Computed values

Crystal; Space group; Case; Method; Vacuum work function [eV]
SnSr2O(110) surface; Cmcm; -; r2SCAN; 2.36
LiTa4Os5; C2/m; (11-1) surface; r2SCAN; 4.17
Pd6Y2B(0001) surface; R-3m; -; r2SCAN; 4.30
Zr2AlN; P63/mmc; (21-30) surface; r2SCAN; 3.09